amorphous In-Ga-Zn-O (In:Ga:Zn = 2:1:2), In atom (neighbours O at 2.09, 2.10, 2.12, 2.16 and 2.20 Å; nearest metal Zn at 3.01 Å; 4.8 Å from the defect) at an O vacancy (charge +1; the missing O was bonded to 2 Ga and 1 Zn; nearest metals Ga at 1.6 Å, Ga at 1.9 Å, Zn at 2.1 Å, Zn at 3.0 Å and In at 3.2 Å) by r2SCAN meta-GGA (remark: a learned potential made the glass; this form is never the stable one in HSE06) -> s-like net spin within the atom's PAW radius 0.002 electrons, p contribution to the atom's net spin in its projector augmented-wave (PAW) sphere 0.002 electrons, l = 2 spin population in the atom's PAW augmentation sphere 0.001 electrons
amorphous-phase InGaZnO4, O atom (neighbours Zn at 1.90 Å (which has 4 O), Zn at 1.95 Å (3 O), Zn at 2.00 Å (4 O), Zn at 2.09 Å (5 O); 3.51 Å from the defect) at an O vacancy (charge +1; the missing O was bonded to 2 Ga and 1 Zn; nearest metals Ga at 2.3 Å, Zn at 2.7 Å, Ga at 3.2 Å, Ga at 3.3 Å and Zn at 3.5 Å) by r2SCAN meta-GGA (remark: a learned potential made the glass; this form is never the stable one in HSE06) -> s-like net spin within the atom's PAW radius 0.005 electrons, p contribution to the atom's net spin in its projector augmented-wave (PAW) sphere 0.064 electrons
In-Ga-O in the amorphous phase (In:Ga at. ratio 2:1), In atom (neighbours O at 2.03, 2.07, 2.16, 2.19 and 2.21 Å; nearest metal Ga at 2.96 Å; 2.46 Å from the defect) at an O vacancy (charge +1; the missing O was bonded to 4 In; nearest metals In at 2.1 Å, In at 2.2 Å, In at 2.4 Å, In at 2.5 Å and Ga at 3.4 Å) by r2SCAN meta-GGA (remark: a learned potential made the glass; it may ionize in a larger cell; this form is never the stable one in HSE06) -> s-like net spin within the atom's PAW radius 0.007 electrons, p contribution to the atom's net spin in its projector augmented-wave (PAW) sphere 0.003 electrons, l = 2 spin population in the atom's PAW augmentation sphere 0.001 electrons
amorphous In-Ga-Zn-O (In:Ga:Zn = 3:1:1), In atom (neighbours O at 2.11, 2.15, 2.18 and 2.19 Å; nearest metal Zn at 2.96 Å; 2.11 Å from the defect) at an O vacancy holding one H (charge 0; as H on metal; the missing O was bonded to 3 In; nearest metals In at 1.9 Å, In at 2.1 Å, In at 2.5 Å, Zn at 2.6 Å and In at 3.6 Å) by LAK on r2SCAN geometries (remark: a learned potential made the glass; this form is never the stable one in HSE06) -> s-like net spin within the atom's PAW radius 0.059 electrons, p contribution to the atom's net spin in its projector augmented-wave (PAW) sphere 0.071 electrons, l = 2 spin population in the atom's PAW augmentation sphere 0.006 electrons